Pd₃Ag in No. 194
functional: r2SCAN meta-GGA
lattice parameter along the a axis: 5.565 angstrom
c lattice constant: 4.641 angstrom
density: 11.40 g/cc
average distance from each atom to its closest neighbor: 2.767 angstrom
min. internuclear distance: 2.762 angstrom

Mg₂HfTiN₄ in No. 10, Ta dopant on a Hf site (Ta_Hf), 1 in 4
functional: r2SCAN meta-GGA
lattice parameter along the a axis: 5.349 angstrom
b-axis length: 3.085 angstrom
c lattice constant: 5.332 angstrom
average distance from the impurity site to the 6 nearest atoms: 2.113 angstrom
ΔV_atom/V_atom: -0.905 %